Task: estimate the r2SCAN shifted to the HSE06 gap + spin-orbit coupling result for LiH$_{2}$At [Cmcm, no. 63].
Answer: refractive index n (λ → ∞) 1.86, high-frequency relative permittivity 3.45, refractive index at a wavelength of 589 nm 1.92, optical birefringence (λ → ∞) 0.064, Δn at 589 nm 0.070 and Abbe's number 19

Task: estimate the r2SCAN shifted to the HSE06 gap result for Rb3(B12H12)Cl [R-3m].
Answer: index of refraction at 589 nm for light polarized perpendicular to the c-axis 1.77 and refractive index for 589 nm light polarised parallel to the c-axis 1.76

Q: What does r2SCAN meta-GGA give for YWB3 [P21/m]?
A: The second-order elastic constant C$_{44}$ is 195 GPa, the second-order elastic constant C$_{55}$ is 154 GPa, the second-order elastic constant C$_{66}$ is 173 GPa, the second-order elastic constant C$_{15}$ is -13.8 GPa, the second-order elastic constant C$_{25}$ is 1.1 GPa and the second-order elastic constant C$_{35}$ is 39.3 GPa.

Task: estimate the r2SCAN meta-GGA result for TiFe4Sn [F-43m].
Answer: ratio of absorption cross-section to particle volume for a small sphere suspended in water at wavelengths of 400 to 700 nm 13 μm²/μm³ and ratio of absorption cross-section to particle volume for a small sphere suspended in water at wavelengths of 700 to 1350 nm 4.3 μm²/μm³